DFT results

HSE06 on r2SCAN geometries run on amorphous phase of In-Ga-Zn-O with 1:4:1 cation stoichiometry, O atom (neighbours Ga at 1.90 Å (which has 4 O), Ga at 1.94 Å (5 O), Ga at 2.06 Å (5 O), Ga at 2.13 Å (5 O); 3.66 Å from the defect) at interstitial H (charge -1; as H on metal; nearest metals Ga at 1.6 Å, Ga at 1.6 Å, Ga at 2.5 Å, Ga at 3.1 Å and Ga at 3.3 Å) (remark: such values missed their lab check; a learned potential made the glass; usually not the lowest form at this charge; includes a lasting rearrangement of the glass) finished: ¹⁷O quadrupole coupling C_Q (eQV_zz/h) = 3.38 MHz, ηQ = 0.65
LAK on r2SCAN geometries run on amorphous Ga-Zn oxide (Ga:Zn = 5:1), O atom (bonded to 3 Ga; 2.51 Å from the defect) at an O vacancy (charge +2; the missing O was bonded to 3 Ga; nearest metals Ga at 2.2 Å, Ga at 2.3 Å, Ga at 2.4 Å, Ga at 2.9 Å and Ga at 3.3 Å) (remark: such values missed their lab check; a learned potential made the glass) finished: ¹⁷O quadrupole coupling C_Q (eQV_zz/h) = 5.91 MHz
r2SCAN run on amorphous phase of In-Ga-Zn-O with 2:3:1 cation stoichiometry, O atom (bonded to 2 In, 1 Ga and 1 Zn; to 1 In, 1 Ga and 1 Zn without the defect; 3.40 Å from the defect) at an O vacancy with one H 2.9 Å away (charge -1; as H on metal; the missing O was bonded to 2 In and 2 Ga; the metals nearest to the vacant site are Zn at 0.9 Å, In at 2.2 Å, In at 2.4 Å, Ga at 2.6 Å and Zn at 3.4 Å) (remark: such values missed their lab check; a learned potential made the glass; metals trap two of the electrons, and in HSE06 such forms are almost never as stable as charge +1) finished: ¹⁷O quadrupole coupling C_Q (eQV_zz/h) = 3.34 MHz, ηQ = 0.67
HSE06 on r2SCAN geometries run on amorphous phase of In-Ga-Zn-O with 4:1:1 cation stoichiometry, O atom (bonded to 3 In and 1 Zn at 2.02 to 2.39 Å), quenched, defect-free, sample ID 6 (remark: such values missed their lab check; a learned potential made the glass) finished: ¹⁷O quadrupole coupling C_Q (eQV_zz/h) = -3.39 MHz
HSE06 on r2SCAN geometries run on amorphous In-Ga oxide (In:Ga = 1:1), O atom (bonded to 1 In and 2 Ga at 1.88 to 2.15 Å), defect-free, quenched sample 6 (remark: such values missed their lab check; a learned potential made the glass) finished: ¹⁷O quadrupole coupling C_Q (eQV_zz/h) = 5.84 MHz
HSE06 on r2SCAN geometries run on a-InGaO (In:Ga = 1:5), O atom (bonded to 2 In and 1 Ga at 1.88 to 2.15 Å), quenched, defect-free, sample ID 3 (remark: such values missed their lab check; a learned potential made the glass) finished: ¹⁷O quadrupole coupling C_Q (eQV_zz/h) = 5.78 MHz
LAK on r2SCAN geometries run on a-GaZnO (Ga:Zn = 2:1), O atom (bonded to 3 Ga; 3.48 Å from the defect) at an O vacancy holding two H (charge +2; as one H on metal and a hydroxyl; the missing O was bonded to 2 Ga and 1 Zn; nearest metals Zn at 1.7 Å, Ga at 1.8 Å, Ga at 3.1 Å, Ga at 3.3 Å and Ga at 3.3 Å) (remark: such values missed their lab check; a learned potential made the glass; includes a lasting rearrangement of the glass) finished: ¹⁷O quadrupole coupling C_Q (eQV_zz/h) = 6.03 MHz
r2SCAN run on a-InZnO (In:Zn = 1:2), O atom (bonded to 1 In and 3 Zn at 1.98 to 2.17 Å), quenched, defect-free, sample ID 7 (remark: such values missed their lab check; a learned potential made the glass; the sign means little, as η is near 1) finished: ¹⁷O quadrupole coupling C_Q (eQV_zz/h) = -2.98 MHz, ηQ = 0.97
HSE06 on r2SCAN geometries run on amorphous Ga-Zn oxide (Ga:Zn = 1:5), O atom (bonded to 1 Ga and 2 Zn; to 1 Ga and 3 Zn without the defect; 2.81 Å from the defect) at an O vacancy holding one H (charge +1; as H on metal; the missing O was bonded to 1 Ga and 2 Zn; nearest metals Zn at 1.7 Å, Zn at 1.8 Å, Ga at 2.9 Å, Zn at 3.0 Å and Zn at 3.5 Å) (remark: such values missed their lab check; a learned potential made the glass) finished: ¹⁷O quadrupole coupling C_Q (eQV_zz/h) = 5.60 MHz
LAK on r2SCAN geometries run on am-Ga2O3, O atom (bonded to 3 Ga; 3.54 Å from the defect) at an O vacancy with one H 3.0 Å away (charge -1; as H on metal; the missing O was bonded to 3 Ga; the metals nearest to the vacant site are Ga at 1.5 Å, Ga at 1.8 Å, Ga at 2.3 Å, Ga at 3.2 Å and Ga at 3.5 Å) (remark: such values missed their lab check; a learned potential made the glass; metals trap two of the electrons) finished: ¹⁷O quadrupole coupling C_Q (eQV_zz/h) = 5.23 MHz
r2SCAN run on amorphous In-Zn oxide (In:Zn = 2:1), O atom (bonded to 3 In at 2.12 to 2.18 Å), defect-free, quenched sample 5 (remark: such values missed their lab check; a learned potential made the glass) finished: ¹⁷O quadrupole coupling C_Q (eQV_zz/h) = 2.99 MHz, ηQ = 0.30
r2SCAN run on a-InGaO (In:Ga = 1:2), O atom (bonded to 1 In and 2 Ga at 1.83 to 2.12 Å), quenched, defect-free, sample ID 6 (remark: such values missed their lab check; a learned potential made the glass) finished: ¹⁷O quadrupole coupling C_Q (eQV_zz/h) = 4.74 MHz, ηQ = 0.60